Simulation summary

rev-vdW-DF2 gives atomic H adsorbed on Ru(0001) precovered with 5.9 C2H5 per nm² (1.02 nm² cell) a shortest adsorbate-to-substrate H–Ru bond distance of 1.88 angstrom.